DFT results

| Compound | Case | Method | Remark | Result |
|---|---|---|---|---|
| MoCp(CO)(NO) adsorbed on Mo(110) precovered with 11.4 O per nm² | 1.75 nm² cell | optB88-vdW//rev-vdW-DF2 | the same calculation in rev-vdW-DF2 missed its lab check on clean surfaces; the layer rearranges into a higher form than its reference, and a lower one may exist; the layer has a lower arrangement that the search missed | formation energy relative to Mo(s), CH4(g), H2O(g), NH3(g) and H2(g) 6.37 eV; adsorption energy relative to that on the clean surface (positive = destabilized) 1.71 eV |
| interstitial O2 in a-InGaZnO with In:Ga:Zn = 1:2:1 | at a site beside a void where it rests at charge 0 as a triplet O2 molecule, with O bonded to no metal, and O bonded to no metal, Fermi level at the conduction band minimum, against O2 gas | r²SCAN | a learned potential made the glass; not checked against measurements, and a related check on crystals missed; without dispersion; one site in one model; includes a lasting rearrangement of the glass | ΔE_f (charge -2) -1.02 eV |
| Ir(cyclo[CH2CHCHCHCHCH])(EtCp) adsorbed on Ir(211) | - | optB88-vdW//rev-vdW-DF2 | the same calculation in rev-vdW-DF2 missed its lab check | formation energy relative to Ir(s), CH4(g) and H2(g) 8.85 eV |
| F interstitial in 1:1:2 (In:Ga:Zn) amorphous In-Ga-Zn oxide | at a site where it rests at charge -1 as a fluoride ion, with F bonded to In at 2.15 Å, In at 2.19 Å, Zn at 2.20 Å, In at 2.28 Å, Fermi level at the conduction band minimum, against ½F2 | DD-PBE0 | a learned potential made the glass; not checked against measurements; one site in one model | ΔE_f (charge -1) -3.02 eV |
| V_O in amorphous In-Ga-Zn-O (In:Ga:Zn = 3:2:1 at. ratio) | mean over sites, Fermi level at the conduction band minimum, against ½O2 | HSE06 (relaxed in HSE06) | a learned potential made the glass; not checked against measurements; some of its traps are shallow in r2SCAN, and may ionise in a larger cell | ΔE_f (charge 0) 3.54 eV |
| adsorbed CH3CH(CH)NC(CH3)NCH(CH2)CH3 on Co(0001) | - | rev-vdW-DF2 | this method missed its lab check | energy of formation from CH4(g), NH3(g) and H2(g) 6.70 eV |
| Mo(N(CH3)2)3(NH3) adsorbed on Mo/N-terminated β-Mo2N(001) | - | r²SCAN+rVV10//rev-vdW-DF2 | the same calculation in rev-vdW-DF2 missed its lab check | formation energy w.r.t. Mo(s) + CH4(g) + NH3(g) + H2(g) 2.96 eV |
| O interstitial in 2:3:1 (In:Ga:Zn) amorphous In-Ga-Zn oxide | at a site where it rests at charge 0 as a peroxide ion, with O bonded to Ga at 1.94 Å, In at 2.12 Å, and O bonded to Ga at 2.00 Å, In at 2.61 Å, Fermi level at the conduction band minimum, against ½O2 | HSE06 | a learned potential made the glass; not checked against measurements, and a related check on crystals missed; a single hole may be bound too weakly; one site in one model; includes a lasting rearrangement of the glass | ΔE_f (charge -1) 0.03 eV |
| O interstitial in 1:4:1 (In:Ga:Zn) amorphous In-Ga-Zn oxide | at a site where it rests at charge 0 as a peroxide ion, with O bonded to Ga at 1.84 Å, Zn at 2.04 Å, and O bonded to In at 2.22 Å, Ga at 2.28 Å, Fermi level at the conduction band minimum, against ½O2 | r²SCAN | a learned potential made the glass; not checked against measurements, and a related check on crystals missed; a single hole may be bound too weakly; one site in one model; includes a lasting rearrangement of the glass; a lower form of another sort isn't counted; the holes would rather be in the valence band | ΔE_f (charge -1) -0.26 eV |
| cyclo[CH2CH2CH2CHCHCH] adsorbed on Si-terminated Mo3Si(110) | - | RPBE//rev-vdW-DF2 | the same calculation in rev-vdW-DF2 missed its lab check | formation energy ΔE_f with respect to gaseous CH4 and H2 6.56 eV |
| substitutional fluorine impurity (F_O) in amorphous In2O3 | at an O site originally bonded to In at 2.09 Å, In at 2.10 Å, In at 2.17 Å, Fermi level at the conduction band minimum, against ½F2 and ½O2 | r²SCAN | a learned potential made the glass; not checked against measurements; one site in one model; in a larger cell the conduction band may take its electrons | ΔE_f (charge -1) 0.94 eV |
| Ti(CH3NCH2)/TiSi2(021) adsorption system (C49 phase, Si outermost layer, axes ordered a < c < b) | - | rev-vdW-DF2 | this method missed its lab check | formation energy w.r.t. Ti(s) + CH4(g) + NH3(g) + H2(g) 0.55 eV |
| oxygen interstitial near the heterointerface of an amorphous SiO2 film on amorphous InGaZnO4 | 1.1 Å into the amorphous InGaZnO4 from interface 2, bonded to 3 In at charge +2, bonded to 1 Ga + 2 Zn at charge -2, Fermi level at the VBM of amorphous InGaZnO4, against O2 molecules | HSE06 | one site in one model; not converged with the cell's size; not checked against measurements | ΔE_f, charge state -2 4.65 eV |
| Ga vacancy near the interface of Al2O3 on GaN(0001) | 1.6 Å into the GaN from interface 2, the N face, (000-1), of GaN against Al2O3, at a site bonded to 4 N, Fermi level at the VBM of GaN, against α-Ga | r²SCAN | one site in one model; the defect moves or rebonds away from this site; not converged with the cell's size; not checked against measurements | ΔE_f, charge state +4 5.41 eV |
| CH2NH2 adsorbed on Si-terminated TiSi(210) (axes b < c < a) | - | RPBE//rev-vdW-DF2 | the same calculation in rev-vdW-DF2 missed its lab check | energy of formation from CH4(g), NH3(g) and H2(g) 1.41 eV |
| interstitial O in amorphous In-Ga-Zn oxide (In:Ga:Zn = 4:2:3) | at a site where it rests at charge 0 as a peroxide ion, with O bonded to Ga at 1.96 Å, Zn at 2.07 Å, and O bonded to Zn at 2.19 Å, In at 2.29 Å, In at 2.37 Å, Fermi level at the conduction band minimum, against ½O2 | r²SCAN | a learned potential made the glass; not checked against measurements, and a related check on crystals missed; one site in one model | ΔE_f (charge 0) 0.64 eV; ΔE_f (charge -2) -0.08 eV |
| BBB(ads) on Al3Ta(110) with Al termination | - | rev-vdW-DF2 | this method missed its lab check | formation energy ΔE_f with respect to gaseous BH3 and H2 -1.03 eV |
| CH2CCCHCHCH adsorbed on Rh(211) | - | rev-vdW-DF2 | this method missed its lab check | formation energy ΔE_f with respect to gaseous CH4 and H2 5.11 eV |
| SiI2N(C(CH3)(NCH(CH3)2))(CH(CH3)2) adsorbed on Si-terminated NiSi2(111) | - | r²SCAN+rVV10//rev-vdW-DF2 | the same calculation in rev-vdW-DF2 missed its lab check | ΔE_form against gas-phase CH4, NH3, SiH4, HI and H2 4.33 eV |
| AlHF on the mixed aluminum/iridium-terminated IrAl (110) surface | - | RPBE//rev-vdW-DF2 | the same calculation in rev-vdW-DF2 missed its lab check; a bond is so stretched that an adsorbate may be little more than its pieces | energy of formation from Al(s) and HF(g) -3.23 eV |
| N on O's site in amorphous In-Ga-Zn oxide (In:Ga:Zn = 4:1:1) | at an O site originally bonded to In at 2.05 Å, In at 2.18 Å, In at 2.26 Å, In at 2.46 Å, Fermi level at the conduction band minimum, against ½N2 and ½O2 | DD-PBE0 | a learned potential made the glass; not checked against measurements, and a related check on crystals missed; a single hole may be bound too weakly; one site in one model | ΔE_f (charge 0) 4.66 eV |
| SiClI2(ads) on CoSi2(111) with Si termination | - | rev-vdW-DF2 | this method missed its lab check | formation energy relative to HCl(g), SiH4(g), HI(g) and H2(g) -3.47 eV |
| F occupying the oxygen site in a-InGaZnO4 cooled from the melt at 3 K/ps | at an O site originally bonded to Ga at 1.87 Å, Zn at 2.06 Å, In at 2.12 Å, Fermi level at the conduction band minimum, against ½F2 and ½O2 | r²SCAN | a learned potential made the glass; not checked against measurements; one site in one model; includes a lasting rearrangement of the glass | ΔE_f (charge +1) -1.28 eV |
| AlCl4(ads) on Al-terminated CuAl2(001), θ phase | - | RPBE//rev-vdW-DF2 | the same calculation in rev-vdW-DF2 missed its lab check; some starts fell apart, so it may be short-lived | formation energy relative to Al(s), HCl(g) and H2(g) -5.17 eV |